Simulation summary

Within PBE0-D3(BJ)//ωB97X-D3(BJ), the gas-phase dissociation TiHF2 → TiF2 + H (remark: not checked against measurements) is found to have a BDE at 0 K of 2.65 eV.
Within ωB97M-V//ωB97X-D3(BJ), the reaction TiF₂Cl(g) → TiF₂(g) + Cl(g) (remark: not checked against measurements) is found to have a BDE at 0 K of 4.75 eV.
the gas-phase dissociation AlMe3(PH3) → AlMe3 + PH3 was studied in ωB97M-V//ωB97X-D3(BJ) (remark: not checked against measurements), where its BDE at 0 K equals 0.37 eV.
the reaction GeCl₂Br(g) → GeClBr(g) + Cl(g) was studied in r2SCAN-D4//ωB97X-D3(BJ) (remark: not checked against measurements), where its BDE at 0 K equals 2.17 eV.
the reaction WH₂F₃(g) → WHF₃(g) + H(g) was studied in r2SCAN-D4//ωB97X-D3(BJ) (remark: not checked against measurements), where its BDE at 0 K equals 2.26 eV.
Within B2GP-PLYP-D3(BJ)//ωB97X-D3(BJ), the removal of CO from gaseous HfF₄(CO) to leave HfF₄ (remark: not checked against measurements) is found to have a BDE at 0 K of 0.34 eV.
Within r2SCAN-D4//ωB97X-D3(BJ), the gas-phase dissociation AlCl2(NHMe) → AlCl2 + NHMe (remark: not checked against measurements) is found to have a BDE at 0 K of 3.97 eV.
Within ωB97M-V//ωB97X-D3(BJ), the gas-phase dissociation Si(nPr)(OMe) → Si(OMe) + nPr (remark: not checked against measurements) is found to have a BDE at 0 K of 3.03 eV.
the gas-phase dissociation Sc(OMe) → Sc + OCH3 was studied in r2SCAN-D4//ωB97X-D3(BJ) (remark: not checked against measurements), where its BDE at 0 K equals 4.60 eV.
Within PBE0-D3(BJ)//ωB97X-D3(BJ), the gas-phase dissociation TaCl4(OMe) → TaCl4 + OCH3 (remark: not checked against measurements) is found to have a BDE at 0 K of 3.92 eV.
the gas-phase diatomic ReI dissociating to Re + I was studied in PBE0-D3(BJ)//ωB97X-D3(BJ) (remark: not checked against measurements; includes a large, rough spin-orbit shift; a ground state's spin is unsure), where its BDE at 0 K equals 2.31 eV.
Within B2GP-PLYP-D3(BJ)//ωB97X-D3(BJ), the gas-phase dissociation ZrCl(NMe2)2 → Zr(NMe2)2 + Cl (remark: not checked against measurements; a ground state's spin is unsure) is found to have a BDE at 0 K of 5.54 eV.
Within B2GP-PLYP-D3(BJ)//ωB97X-D3(BJ), the reaction RuCl₃(g) → RuCl₂(g) + Cl(g) (remark: not checked against measurements) is found to have a BDE at 0 K of 2.42 eV.
the reaction Al(CF₃)Cl(g) → Al(CF₃)(g) + Cl(g) was studied in PBE0-D3(BJ)//ωB97X-D3(BJ) (remark: not checked against measurements), where its BDE at 0 K equals 3.54 eV.
the gas-phase dissociation SiMeCl → SiCl + CH3 was studied in B2GP-PLYP-D3(BJ)//ωB97X-D3(BJ) (remark: not checked against measurements), where its BDE at 0 K equals 3.04 eV.
Within ωB97M-V//ωB97X-D3(BJ), the removal of N₂ from gaseous Co(CO)(NO)(N₂) to leave Co(CO)(NO) (remark: not checked against measurements; spin-contaminated) is found to have a BDE at 0 K of 0.51 eV.